Computed values

Within HSE06, BaSi₂O₅ (Pmn2₁) is found to have a theoretical least direct gap of 6.87 eV.
Experimentally, InGaO3 (β-Ga2O3 type, C2/m) has a band gap of 3.3 eV (approximate). hexagonal InGaO₃ was studied in HSE06, where its theoretical least direct gap equals 3.58 eV.
Na₃BaLaO₄ (P2₁/m) was studied in r2SCAN, where its theoretical least direct gap equals 2.66 eV.
Within r2SCAN+rVV10, half-Heusler LiAlSi is found to have a theoretical least direct gap of 1.95 eV.
Within r2SCAN, LaLuO2Br2 (Pmma) is found to have a theoretical least direct gap of 4.83 eV.
Within HSE06, Be2(BO3)(OH) (P21) is found to have a theoretical least direct gap of 8.08 eV.
UWO₆ (P1̄) was studied in HSE06, where its theoretical least direct gap equals 3.41 eV.
Within HSE06, InTiSBr5 (P21) is found to have a theoretical least direct gap of 2.68 eV.
Pb(AsF₆)F₃ (C2/c) was studied in HSE06, where its theoretical least direct gap equals 2.48 eV.
LaAgOS (P4/nmm) was studied in HSE06, where its theoretical least direct gap equals 2.41 eV.
Li₂PbCl₆ (R3̄) was studied in HSE06, where its theoretical least direct gap equals 2.95 eV.
Li2BaPbS4 (I-42m) was studied in HSE06, where its theoretical least direct gap equals 2.40 eV.